First-principles data

orthorhombic Co4InAs3 [Imm2, orthorhombic] was studied in r2SCAN meta-GGA, where its avg. Bader vol. (Co) equals 11.4 Å3, its avg. Bader vol. (In) equals 17.2 Å3 and its avg. Bader vol. (As) equals 16.5 Å3.
Within r2SCAN meta-GGA, hexagonal La2B3Cl [P-6m2, hexagonal] is found to have an avg. Bader vol. (La) of 23.9 Å3, an avg. Bader vol. (B) of 10.9 Å3 and an avg. Bader vol. (Cl) of 28.4 Å3.
tetragonal Ca2Pt4AuGa3 [P-4m2, tetragonal] was studied in r2SCAN meta-GGA, where its avg. Bader vol. (Ca) equals 13.4 Å3, its avg. Bader vol. (Pt) equals 24.4 Å3, its avg. Bader vol. (Au) equals 21.8 Å3 and its avg. Bader vol. (Ga) equals 14.4 Å3.
Within r2SCAN+rVV10, triclinic C21H17N [P-1, triclinic] is found to have an avg. Bader vol. (C) of 10.6 Å3, an avg. Bader vol. (H) of 7.0 Å3 and an avg. Bader vol. (N) of 16.1 Å3.
BaIn2Ga2 [I4/mmm] was studied in r2SCAN meta-GGA, where its avg. Bader vol. (Ba) equals 28.8 Å3, its avg. Bader vol. (In) equals 28.1 Å3 and its avg. Bader vol. (Ga) equals 24.3 Å3.
hexagonal ScHf [P-6m2, hexagonal] was studied in r2SCAN meta-GGA, where its avg. Bader vol. (Sc) equals 14.5 Å3 and its avg. Bader vol. (Hf) equals 31.9 Å3.
Within r2SCAN meta-GGA, Sr4MgIn2 [R-3m] is found to have an avg. Bader vol. (Sr) of 25.6 Å3, an avg. Bader vol. (Mg) of 32.4 Å3 and an avg. Bader vol. (In) of 66.3 Å3.
triclinic C10H12CdCl2CuN4O7 [P-1, triclinic] was studied in r2SCAN+rVV10, where its avg. Bader vol. (Cu) equals 10.4 Å3, its avg. Bader vol. (Cd) equals 15.6 Å3, its avg. Bader vol. (C) equals 8.2 Å3, its avg. Bader vol. (O) equals 17.4 Å3, its avg. Bader vol. (N) equals 13.3 Å3 and its avg. Bader vol. (H) equals 3.8 Å3.
monoclinic K2CdSb2 [C2/m, monoclinic] was studied in r2SCAN+rVV10, where its avg. Bader vol. (K) equals 22.6 Å3, its avg. Bader vol. (Cd) equals 27.8 Å3 and its avg. Bader vol. (Sb) equals 45.7 Å3.
Within r2SCAN meta-GGA, orthorhombic BaAu10In [Pmmm, orthorhombic] is found to have an avg. Bader vol. (Ba) of 24.7 Å3, an avg. Bader vol. (Au) of 20.9 Å3 and an avg. Bader vol. (In) of 22.9 Å3.
Within r2SCAN meta-GGA, NiGe2 [Fm-3m] is found to have an avg. Bader vol. (Ni) of 12.7 Å3 and an avg. Bader vol. (Ge) of 16.6 Å3.
Within r2SCAN meta-GGA, tetragonal CrFe2Ni [I4/mmm, tetragonal] is found to have an avg. Bader vol. (Cr) of 10.6 Å3, an avg. Bader vol. (Fe) of 11.8 Å3 and an avg. Bader vol. (Ni) of 12.7 Å3.